DFT results

Task: estimate the HSE06 hybrid DFT result for rhombohedral BiKSSe (#160) (ordered, space group R3m, 50% unlike pairs).
Answer: energy relative to the R3m ordering with 33% unlike pairs 0.499 meV per atom

Q: What does HSE06 hybrid DFT give for monoclinic BiKSTe (#11)?
A: The energy relative to the R3m ordering with 33% unlike pairs is 9.016 meV per atom.